Simulation summary

According to LDA, the V_{Hg}^{0} defect in HgSTe2Zn2 in P3m1 (24 atoms/cell) has a calculated HOMO-LUMO gap of 0.000 eV.

At the r2SCAN+rVV10+SOC level, Si substituting for Al (site 3 of 4) in ScHf3Al8 in P3m1 (1 in 24) shows a density of states within about 0.4 eV of the Fermi energy of 0.359 states/eV per atom.

At the HSE06 level, the V_{F}^{0} defect in thallium gallium fluoride (TlGaF6) in R-3 (32 atoms/cell) shows a calculated HOMO-LUMO gap of 1.149 eV, a net magnetic moment of the simulation cell (spin only) of 1 Bohr magnetons and a maximum site-projected spin moment of 0.485 Bohr magnetons.

At the r²SCAN level, the (10-11) facet of Ba4Au3 intermetallic in R-3m (9.4 Å thick film) shows a density of states within about 0.2 eV of the Fermi energy of 0.938 states/eV per atom.

According to SevenNet-0 (machine-learned potential), Au5Ni4 intermetallic in I4/mmm (remark: doubtful: it relaxed to a cell whose proportions differ from the given one's by over 8%) has a formation enthalpy of 0.11 eV/atom.

At the PET-OMAD-S (machine-learned potential) level, the V_{Mg}^{0} defect (site 4 of 5) in Mg12RhIn3 intermetallic in P4/mmm (32-atom host supercell, chemical potentials taken from the elemental phases) shows an E_f of 0.86 eV.

At the r²SCAN level, the Al_{Zn} defect in beryllium zinc sulfide (BeZnS2) in Pna21 (1 in every 8 substituted) shows a substitution energy of 1.90 eV.

According to r2SCAN+SOC, the (101) facet of La3Zn2 intermetallic in I4/mmm (11.0 Å thick film) (remark: doubtful: it includes the strain energy of another functional's geometry) has an E_surf of 0.98 J/m².

According to HSEsol, As2S3Sb4Te in Cm has a calculated band gap of 0.51 eV.

At the r²SCAN level, the V_{La}^{0} defect (9-fold site) in lanthanum tungsten nitride (La3W2N6) in I4/mmm (33 atoms/cell) shows an average displacement of first-nearest-neighbor atoms away from the defect site of 0.086 Å and a greatest distance moved by any host atom of 0.179 Å.

At the r²SCAN level, the V_{Ni}^{0} defect (15-fold site) in dinickel boride (Ni2B) in Pnma (24 atoms/cell) shows a density of states within about 0.4 eV of the Fermi energy of 0.532 states/eV per atom.

According to HSE06, the (100) facet of RuCoNi intermetallic in C2/m (5.2 Å thick film) has a magnetic moment of 1.56 μB/atom.

According to HSE06, the (100) surface of CaPdPtGe2 in P4/nmm (6.5 Å film) has a workfunction of 4.10 eV.

According to PBEsol, the (10-10) surface of LiYbCu2P2 in P-3m1 (10.2 Å film) has a workfunction of 4.93 eV.

At the PBEsol level, the Al_{Ga} defect (next to 11 Co and 1 Ga) in Co13Ga3 intermetallic in Amm2 (1 in every 6 substituted) shows a unit cell dimension a of 7.152 Å, a unit cell dimension b of 6.770 Å, a unit cell dimension c of 7.172 Å, an avg. dopant–NN distance (12 neighbors) of 2.508 Å and a change in average atomic volume of -0.125 %.

At the LDA level, the (110) surface of TaPt in P4/nmm (7.1 Å film) (remark: doubtful: it includes the strain energy of another functional's geometry) shows an E_surf of 2.55 J/m².

At the r²SCAN level, the V_{Sb}^{0} defect (site 1 of 3) in indium gallium antimonide (In4Ga3Sb7) in R3 (28-atom host supercell, chemical potentials taken from the elemental phases) shows an E_f of 2.75 eV.

According to r²SCAN, MgSSeZn in Cm has a formation enthalpy of -1.23 eV/atom.

At the r²SCAN level, the Ga_{Ca}^{0} defect in Ca2ZnGa7 intermetallic in P-4m2 (30 atoms/cell) shows an average displacement of first-nearest-neighbor atoms away from the defect site of -0.011 Å and a greatest distance moved by any host atom of 0.039 Å.

According to r²SCAN, Sr5Ga2Al3Sn in P-6m2 has a unit cell dimension a of 5.759 Å and a unit cell dimension c of 10.74 Å.

According to PBEsol, the (11-20) facet of samarium palladium phosphide (SmPdP) in P63/mmc (4.1 Å thick film) has a workfunction of 3.78 eV.

According to HSE06+D3(BJ), the Sn_{S}^{0} defect (site 5 of 9) in PtS9SeSn4 in P3m1 (45-atom host supercell, chemical potentials taken from the elemental phases) (remark: doubtful: it includes the strain energy of another functional's geometry) has an E_f of 2.29 eV.

At the r²SCAN level, Ag2BrCl(100) surface in Fmm2 (16.8 Å thick film) shows an E_surf of 0.11 J/m².

According to HISS, the (001) facet of titanium(IV) selenide (TiSe2) in Fd-3m (10.0 Å thick film) has an E_vac − E_VBM of 6.22 eV.

At the SevenNet-l3i5 (machine-learned potential) level, hafnium sulfide (Hf3S) in I-4 (remark: doubtful) shows a formation enthalpy of -0.74 eV/atom.

According to PBEsol, HLaO(110) surface in F-43m (7.9 Å thick film) has an E_surf of 0.79 J/m².

At the GAM level, ZrInSn intermetallic in Cmcm shows a density of states within about 0.4 eV of the Fermi energy of 0.491 states/eV per atom.

At the GW (G₀W₀@r2SCAN) level, MgScGa intermetallic in F-43m (remark: doubtful: the gap is so narrow that the bands may be crossed or inverted) shows a calculated band gap of 0.14 eV.

According to r²SCAN, the Li_{Ni} defect in rhombohedral LaNiO3 (1 in every 8 substituted) has a unit cell dimension a of 5.438 Å, a unit cell dimension c of 13.06 Å, an avg. dopant–NN distance (6 neighbors) of 2.000 Å and a change in average atomic volume of 0.331 %.

According to r²SCAN, Ba2InGaBi2 intermetallic in Pm has an electron effective mass of 0.41 m₀.

At the r2SCAN+D3(BJ)-ATM level, Sc5Ru4In in P4/mmm shows a V/N of 17.4 A^3/atom.

According to PBEsol, the Cr_{Sn} defect in ilmenite-type cadmium metastannate (1 in every 8 substituted) has a net magnetic moment of the simulation cell (spin only) of 1.926 Bohr magnetons and a maximum site-projected spin moment of 1.672 Bohr magnetons.